Calculated properties

We ran DFT (PBE) on C substituting for N (next to 6 Zr) in Zr2NbN3 (P-3m1) (1 in 12) and found that its lattice parameter a is 3.215 Å, its cell parameter along the c axis is 7.858 Å, its average of the 6 shortest interatomic distances from the doping site is 2.286 Å and its relative change in volume per atom is 0.624 %.

In experiments on C (Fd-3m), a = 3.567 Å (diamond, 298 K, recovered after high-pressure laser heating, powder XRD) and the density is 3.52 g/cm³ (diamond, natural). When cubic diamond (C) is calculated with DFT (PBE), the lattice parameter a is 3.573 Å, the crystal density is 3.497 g/cc, the mean NN distance is 1.547 Å and the shortest distance between non-H atoms is 1.547 Å.

We ran DFT (r2SCAN) on Cd4MgZn3Se3Te5 (Pm) and found that its crystal density is 5.359 g/cc, its mean NN distance is 2.610 Å, its lattice parameter a is 7.626 Å, its b is 4.384 Å, its cell parameter along the c axis is 14.54 Å and its β angle of the conventional unit cell is 99.94 °.

We ran RPBE on HfSiO4(110) (F-43m) (t_film = 8.7 Å) and found that its electron affinity χ is 5.15 eV.

When HfSeTe (P3m1) is calculated with optB88-vdW, the D(E) averaged from about 0.4 eV below to about 0.4 eV above EF is 0.215 states/eV per atom.

As measured, CdO (cubic, Fm-3m) has a smallest direct gap of 2.27 eV. We ran HSEsol on wurtzite CdO (P63mc) and found that its calculated smallest valence-to-conduction band gap at the same k-point is 1.006 eV.

In experiments on bulk MgTe (β, wurtzite, P63mc), the band gap is 3.49 eV (direct). We ran DFT (r2SCAN) on wurtzite MgTe(10-10) (t_film = 7.9 Å) and found that its calculated smallest valence-to-conduction band gap at the same k-point is 3.093 eV.

When the (100) surface of HfIrSi2 (Pmn21) (12.1 Å film) is calculated with PET-OMat-S (machine-learned potential), the γ_surf is 1.39 J m-2.

We ran PET-OMat-S+D3(BJ) (machine-learned potential) on Cs2Y2Cd2TeSe5 (Amm2) and found that its bulk modulus K is 23 GPa.

Experimentally, undoped SiC (4H) has a band gap of 3.2 eV (approximate value). We ran hybrid DFT (HSE06) on N substituting for C (site 4 of 5) in SiC (P3m1) (5% N) and found that its calculated widest band gap in the vicinity of the Fermi level is 2.031 eV and its calculated energy gap between occupied and unoccupied states is 0.000 eV.

We ran DFT (PBE) on N substituting for C (site 2 of 2) in Zr5Al2C3 (C2/m) (1 in 9) (remark: doubtful: it includes the strain energy of another functional's geometry) and found that its substitutional energy is -1.87 eV.

When the (010) surface of Pd4Ni2Si3 (Amm2) (10.6 Å film) is calculated with DFT (r2SCAN), the γ_surf is 1.97 J m-2.